Calculations on Cs2MgBr4 (Pnma) with HSE06 yield a calculated electronic band gap of 5.47 eV.

Calculations on SiAsTe₃ (No. 148) with HSE06 yield a calculated electronic band gap of 1.03 eV.